When monoclinic AlSeF (C2/m) is calculated with DD-RSH-CAM, the calculated band gap Eg is 5.57 eV. We ran AM05 on tetragonal Sc3S4 (I4/mmm) and found that its electronic DOS in a window of about ±0.2 eV centered on the Fermi energy is 0.265 states/eV per atom. We ran TASK on orthorhombic Al3Ga2P4As (Imm2) and found that its directionally averaged hole effective mass (harmonic mean) is 0.316 m_e. When monoclinic Zn2SnTl2Te4 (C2/m) (fixed Cs2SnZn2Te4 cell) is calculated with PBEsol, the min. optical phonon freq. at Γ (imag. as negative) is 12.12 cm-1.